Q: What does harmonic transition-state theory on RPBE//rev-vdW-DF2 give for the bond-breaking step H2O* → OH* + hydrogen adatom on ruthenium (0001) with a preadsorbed CH2CHCH2 density of 2.9 nm⁻² (supercell area of 1.02 nm²) (remark: any barrier to entering the layer is left out)?
A: The decadic logarithm of the reactive sticking coefficient at 300 °C in the absence of blocking by the layer is -8.8.

Q: What does rev-vdW-DF2 give for the fragmentation of adsorbed SiH2I2 into adsorbed SiH2I and one iodine adatom on the Si-terminated (111) face of C54 TiSi2 precovered with fluorine at an areal density of 15.4 atoms/nm² (supercell area of 1.36 nm²) (remark: the layer has a lower arrangement that the search missed; the surface itself rearranges; counts from the reactant's rearranged layer; the top may be too high, as its layer is in a higher form than the reactant's; may include a further rebuilding of the surface)?
A: The Si–I distance in the transition state, breaking bond is 2.61 angstrom, the rigid-slab imaginary frequency at the first-order saddle point, given as a positive number is 69 cm-1, the q_Bader(ads) at the TS is 0.10 e and the change in forward activation energy on including zero-point energy is -0.02 eV.